Calculations on BCl3 adsorbed on AlN(10-10), with one F on each top Al and one H on each top N (coverage 1.08 per nm², reacted: split into BFCl2 (with F from the surface, unbound) and Cl (on Al), 1 B-Cl bond opened) with RPBE-D3//r2SCAN+rVV10 (remark: not checked against measurements; other products may be lower) yield a reactive adsorption energy E_ads vs. gas-phase adsorbate (more negative = stronger binding) of -0.64 eV.